First-principles data

| crystal | symmetry | system | theory | result | measured |
|---|---|---|---|---|---|
| MoNi2 | I4/mmm | - | PBE | density ρ 9.468 g/cm^3; average distance from each atom to its closest neighbor 2.526 Å; lattice parameter a 3.092 Å; c-axis lattice parameter 7.829 Å; avg. NN distance at the Mo site (10 neighbors) 2.567 Å | - |
| AgIn | C2/m | +3% equibiaxial strain in (001) | PBEsol | cell volume per atom 20.9 A^3/atom | - |
| Ge₃Si₃N₈ | Pm | under uniaxial strain of +2% in the [001] direction | MACE-MPA-0 (machine-learned potential) | E_strained − E_unstrained 3.565 meV atom⁻¹; applied uniaxial stress (σ > 0 for tension) 4.944 GPa | - |
| bcc Mo | - | - | revPBE | C44 103.5 GPa | C44 = 109 GPa (bcc, single crystal, 300 K) |